PBEsol gives Ag6InSn (space group Fm-3m) a compression modulus of 102 GPa.

PBEsol gives Ga2In2TeS3Se2 (space group P1) a compression modulus of 27 GPa.

PBEsol gives Ag3In (space group P-6m2) a compression modulus of 95 GPa.

PET-MAD-S 1.6 (machine-learned potential) predicts that Ag2HgSnS3Te (space group Cm) has a compression modulus of 43 GPa.

PET-OMAD-S (machine-learned potential) predicts that NaInSi (space group P4/nmm) has a compression modulus of 32 GPa.

PBEsol predicts that Zr2Ag2GaAl (space group P-6m2) has a compression modulus of 119 GPa.

PBEsol gives TaAgInSn (space group Pmmm) a compression modulus of 118 GPa.

SevenNet-0 (machine-learned potential) predicts that ScPt2In (space group Cmcm) has a compression modulus of 148 GPa.